Calculated properties

Zn4SnGeO8 (C2/m) by DFT (PBEsol) -> photon energy at which the absorption coefficient reaches 10 μm⁻¹ 3.311 eV, spectral reflectance at 589 nm 15.99 %, 589 nm refractive index 2.326, extinction coefficient κ (λ = 589 nm) 0.112, 193 nm refractive index 2.333, extinction coefficient κ (λ = 193 nm) 0.719
TiNb3S4Se4 (P3m1) by r²SCAN+D3(BJ)-ATM -> density of states N(E) averaged over approximately E_F ± 0.4 eV 0.369 states/eV per atom, spin polarisation near the Fermi level -38.07 %, highest spin moment of any atom 0.546 Bohr magnetons